Task: estimate the TASK result for defect complex V_O + 2 H near the heterointerface of a monoclinic HfO<sub>2</sub>(001) film on amorphous SiO<sub>2</sub> (at a depth of 6.2 Å in amorphous SiO<sub>2</sub> from interface 1) (remark: one site in one model; the passivant doesn't stay bonded at the defect; includes a wider rearrangement of the stack; an unsure charge correction; the same calculation in HSE06 missed its lab check).
Answer: trap energy above the monoclinic HfO<sub>2</sub> valence band, +4/0 transition 2.36 eV